[r2SCAN] trigonal InGa5N4 (space group No. 156): ΔH_f = -0.40 eV/atom
[r2SCAN] orthorhombic LiAl2PN4 (space group No. 31), temperature: 300: lattice thermal conductivity along the c axis at room temperature (BTE, r2SCAN) = 79.84 W/(m·K)
[strained cells' levels (r2SCAN, without spin-orbit coupling)] In2GaAlSiTe4 (space group P1), temperature: 600, bands: hse06, carriers: electrons, doping: 19: conduction-band deformation potential = 2.3 eV
[Boltzmann equation in r2SCAN] kesterite-type Cu2ZnSiTe4, temperature: 300: mean κ_lat at room temperature obtained by solving the phonon Boltzmann equation with r2SCAN force constants = 7.84 W/(m·K), smallest principal value of the lattice thermal conductivity tensor at room temperature from the Boltzmann transport equation with r²SCAN = 7.83 W/(m·K), κ_L anisotropy (max/min) at room temperature from the r²SCAN phonon BTE = 1.00, mean fractional phonon linewidth at room temperature from r²SCAN Boltzmann transport calculations = 1.15 %, ratio of coherence conductivity κ_c to total lattice thermal conductivity κ_L at room temperature (BTE with the r2SCAN functional) = 1.02 %
[HSE06] tetragonal MgGa2SnP4 (space group No. 82): theoretical band-gap energy = 1.78 eV
[r2SCAN] TiTaO4 (space group Cmmm): calculated density = 7.22 g/cm3, decomposition energy (negative if stable) = 30 meV atom⁻¹, cohesion energy = 7.12 eV/atom, total DOS at the Fermi energy = 0.36 per eV per atom
[r2SCAN] LiLu2AgMg8S12 (space group P1): V/N = 18.4 A^3/atom
[r2SCAN+rVV10] orthorhombic Fr4SF2 (space group No. 65): V/N = 35.7 A^3/atom